Simulation summary

With RPBE on r2SCAN geometries, we obtain for copper diffusion via vacancies in rhodium aluminide [Pm-3m, no. 221] (substituting for Rh, as a complex with a vacant Rh site) (remark: the same calculation in r2SCAN missed its lab check; an upper bound) a diffusion activation energy at constant vacancy concentration of 3.06 eV.

Calculations on iridium diffusion via vacancies in tungsten silicide [I4/mmm, no. 139] (substituting for W, as a complex with a vacant W site) with optB86b-vdW on r2SCAN geometries (remark: the same calculation in r2SCAN missed its lab check; may not be converged with the cell's size; an upper bound) yield a diffusion activation energy at constant vacancy concentration of 5.99 eV.